Task: estimate the RPBE//r2SCAN+rVV10 result for the reaction SnBr* + F* + HBr(g) → SnBr2* + HF(g) at a top Sn atom (originally bonded to 6 F) on SnF4(001) facet (1.65 nm² surface cell) (remark: not checked against measurements; a state may be metastable).
Answer: ΔE of ligand uptake 0.64 eV

Q: What does rev-vdW-DF2//r2SCAN+rVV10 give for the reaction Co* + Hhfac(g) → Co(hfac)* + 0.5 H2(g) at the added Co atom (originally bonded to 3 Co) on Co(0001) with an adatom (1.31 nm² surface cell) (remark: not checked against measurements; a state may be metastable)?
A: The ΔE of ligand uptake is -1.40 eV.

Q: What does RPBE//r2SCAN+rVV10 give for the reaction Hf(OiPr)3* + F* + iPrOH(g) → Hf(OiPr)4* + HF(g) at a top Hf atom (originally bonded to 6 F; already out on the surface, 6.3 Å from its lattice site) on fluorinated monoclinic HfO2(-111), with 18.3 F per nm² (in a rebuilt form of the surface, 1.31 nm² cell) (remark: not checked against measurements; includes a rearrangement of the surface; the surface has many rebuilt forms, and lower ones may exist; the surface is metastable, as it has a lower form)?
A: The ΔE of ligand uptake is 0.81 eV.

Task: estimate the ωB97M-V//r2SCAN+rVV10 result for the reaction Ga* + F* + SiBr4(g) → GaBr* + SiFBr3(g) at the added Ga atom (originally bonded to 6 F) on (01-12) surface of GaF3 with one extra GaF3 unit (2.01 nm² surface cell) (remark: not checked against measurements).
Answer: ΔE of ligand uptake -1.02 eV

Task: estimate the RPBE//r2SCAN+rVV10 result for the reaction Ti(Me2amd)2* + H(Me2amd)(g) → Ti(Me2amd)3* + H* (on O) (Me2amd = N,N'-dimethylacetamidinate) at a top Ti atom (originally bonded to 5 O) on (110) face of rutile TiO2 without adsorbates (1.15 nm² surface cell) (remark: not checked against measurements; a state may be metastable; crowded by its periodic images; sensitive to the slab's thickness).
Answer: ΔE of ligand uptake 1.34 eV

Q: What does HSE06-D3(BJ)//r2SCAN+rVV10 give for the reaction La(CH3COO)2* + Cl* + CH3COOH(g) → La(CH3COO)3* + HCl(g) at a top La atom (originally bonded to 8 Cl) on LaCl3(10-10) facet (1.96 nm² surface cell) (remark: not checked against measurements)?
A: The ΔE of ligand uptake is 0.03 eV.

Task: estimate the HSE06-D3(BJ)//r2SCAN+rVV10 result for the reaction Li* + F* + CH3COOH(g) → Li(CH3COO)* + HF(g) at a top Li atom (originally bonded to 5 F) on LiF(100) facet (1.18 nm² surface cell) (remark: not checked against measurements).
Answer: ΔE of ligand uptake 0.44 eV

Task: estimate the RPBE//r2SCAN+rVV10 result for the reaction Y(HCOO)2* + F* + HCOOH(g) → Y(HCOO)3* + HF(g) at a top Y atom (originally bonded to 8 F) on YF3(010) facet (1.66 nm² surface cell) (remark: not checked against measurements; a state may be metastable).
Answer: ΔE of ligand uptake 0.46 eV

Task: estimate the HSE06-D3(BJ)//r2SCAN+rVV10 result for the reaction Hf(dmae)* + F* + Hdmae(g) → Hf(dmae)2* + HF(g) (dmae = 2-dimethylaminoethoxide) at a top Hf atom (originally bonded to 6 F) on HfF4(100) facet (1.52 nm² surface cell) (remark: not checked against measurements; a state may be metastable).
Answer: ΔE of ligand uptake 0.15 eV

Q: What does rev-vdW-DF2//r2SCAN+rVV10 give for the reaction Al* + F* + CH3COOH(g) → Al(CH3COO)* + HF(g) at a top Al atom (originally bonded to 5 F) on (01-12) surface of α-AlF3 at its pentacoordinate site (1.92 nm² surface cell) (remark: not checked against measurements)?
A: The ΔE of ligand uptake is -1.12 eV.

Task: estimate the ωB97M-V//r2SCAN+rVV10 result for the reaction Sc(OCH3)* + F* + Si(CH3)3(OCH3)(g) → Sc(OCH3)2* + SiF(CH3)3(g) at a top Sc atom (originally bonded to 6 F) on six-coordinated surface site of ScF3(100) (1.62 nm² surface cell) (remark: not checked against measurements).
Answer: ΔE of ligand uptake 0.00 eV

Q: What does r2SCAN+rVV10 give for the reaction ZrI3* + F* + SiI4(g) → ZrI4* + SiFI3(g) at a top Zr atom (originally bonded to 6 F) on β-ZrF4(-111) slab (1.80 nm² surface cell) (remark: not checked against measurements)?
A: The ΔE of ligand uptake is 0.56 eV.

Q: What does ωB97M-V//r2SCAN+rVV10 give for the reaction Ga* + F* + Ga(NMe2)3(g) → Ga(NMe2)* + GaF(NMe2)2(g) at a top Ga atom (originally bonded to 3 N and 3 F) on F-covered GaN(0001) having three F atoms for each four uppermost Ga (1.40 nm² surface cell) (remark: not checked against measurements; the polar slab has an unscreened field)?
A: The ΔE of ligand uptake is -0.78 eV.

Q: What does rev-vdW-DF2//r2SCAN+rVV10 give for the reaction Ni* + Cl* + C2H6(g) → Ni(C2H5)* + HCl(g) at the added Ni atom (originally bonded to 4 Cl) on (10-14) surface of NiCl2 with one extra NiCl2 unit (1.44 nm² surface cell) (remark: not checked against measurements)?
A: The ΔE of ligand uptake is 0.43 eV.

Q: What does HSE06-D3(BJ)//r2SCAN+rVV10 give for the reaction Hf(OH)2* + Cl* + H2O(g) → Hf(OH)3* + HCl(g) at a top Hf atom (originally bonded to 4 O and 3 Cl) on m-HfO2(-111) chlorinated to 9.2 Cl per nm² (1.31 nm² surface cell) (remark: not checked against measurements; a state may be metastable; includes the strain of a crowded layer; may include a rearrangement of the surface)?
A: The ΔE of ligand uptake is 0.10 eV.

Task: estimate the RPBE//r2SCAN+rVV10 result for the reaction Cu(NH2)* + Cl* + NH3(g) → Cu(NH2)2* + HCl(g) at a top Cu atom (originally bonded to 4 Cl) on CuCl2(001) facet (1.67 nm² surface cell) (remark: not checked against measurements; a lower magnetic state may exist; another spin state is close in energy; its electronic state is in doubt).
Answer: ΔE of ligand uptake 0.40 eV

Q: What does HSE06-D3(BJ)//r2SCAN+rVV10 give for the reaction Mn(NH2)* + Cl* + NH3(g) → Mn(NH2)2* + HCl(g) at a top Mn atom (originally bonded to 5 Cl) on MnCl2(10-14) facet (1.58 nm² surface cell) (remark: not checked against measurements)?
A: The ΔE of ligand uptake is 1.08 eV.

Task: estimate the r2SCAN+rVV10 result for the reaction NiH* + F* + H2(g) → NiH2* + HF(g) at a top Ni atom (originally bonded to 5 F) on NiF2(110) (1.20 nm² cell) (remark: not checked against measurements).
Answer: ΔE of ligand uptake 1.36 eV

Q: What does RPBE//r2SCAN+rVV10 give for the reaction Ga(CF3COO)* + F* + CF3COOH(g) → Ga(CF3COO)2* + HF(g) at a top Ga atom (originally bonded to 3 F and 2 O) on F-terminated β-Ga2O3(010) (11.6 F/nm²) (1.37 nm² surface cell) (remark: not checked against measurements; the surface is metastable, as it has a lower form)?
A: The ΔE of ligand uptake is 0.43 eV.

Q: What does ωB97M-V//r2SCAN+rVV10 give for the reaction Cr(CH3COO)* + CH3COOH(g) → Cr(CH3COO)2* + H* (on O) at a top Cr atom (originally bonded to 5 O) on clean (01-12) surface of Cr2O3 (1.32 nm² surface cell) (remark: not checked against measurements; a state may be metastable)?
A: The ΔE of ligand uptake is -2.31 eV.

Task: estimate the RPBE//r2SCAN+rVV10 result for the reaction SnH3* + F* + SiH4(g) → SnH4* + SiH3F(g) at a top Sn atom (originally bonded to 5 O and 1 F) on rutile-structured SnO2(110) after surface fluorination to 9.3 F/nm² (1.29 nm² surface cell) (remark: not checked against measurements; a state may be metastable; sensitive to the slab's thickness; the last uptake includes an O atom's return to its site).
Answer: ΔE of ligand uptake -0.48 eV

Task: estimate the r2SCAN+rVV10 result for the reaction HfI* + F* + SiI4(g) → HfI2* + SiFI3(g) at a top Hf atom (originally bonded to 6 F) on HfOF2 (amorphous) (1.39 nm² surface cell) (remark: not checked against measurements; a state may be metastable; one site of one small amorphous model).
Answer: ΔE of ligand uptake -0.16 eV

Q: What does r2SCAN+rVV10 give for the reaction Al(HCOO)* + F* + HCOOH(g) → Al(HCOO)2* + HF(g) at a top Al atom (originally bonded to 3 F and 3 O) on α-Al2O3(0001) slab with a fluorinated surface holding 10.2 F per nm² (1.37 nm² supercell with the surface rebuilt) (remark: not checked against measurements; the surface has many rebuilt forms, and lower ones may exist)?
A: The ΔE of ligand uptake is -0.28 eV.

Task: estimate the HSE06-D3(BJ)//r2SCAN+rVV10 result for the reaction Cu* + Br* + Hhfac(g) → Cu(hfac)* + HBr(g) at a top Cu atom (originally bonded to 3 Br) on CuBr(110) (1.78 nm² cell) (remark: not checked against measurements; a state may be metastable; the whole slab distorted, so it may not be the real surface).
Answer: ΔE of ligand uptake 1.36 eV

Q: What does HSE06-D3(BJ)//r2SCAN+rVV10 give for the reaction Ba* + pyridine(g) → Ba(py)* (py = pyridine) at a top Ba atom (originally bonded to 7 F) on BaF2(111) facet (1.48 nm² surface cell) (remark: not checked against measurements)?
A: The ΔE of ligand uptake is -0.62 eV.

Q: What does r2SCAN+rVV10 give for the reaction Co(CH3CN)* + CH3CN(g) → Co(CH3CN)2* at the added Co atom (originally bonded to 4 Cl) on CoCl2(10-14) with one added CoCl2 unit (1.49 nm² cell) (remark: not checked against measurements)?
A: The ΔE of ligand uptake is -0.73 eV.

Task: estimate the rev-vdW-DF2//r2SCAN+rVV10 result for the reaction Hf* + F* + CH4(g) → Hf(CH3)* + HF(g) at a top Hf atom (originally bonded to 6 F) on HfF4(-111) (1.78 nm² cell) (remark: not checked against measurements).
Answer: ΔE of ligand uptake 2.36 eV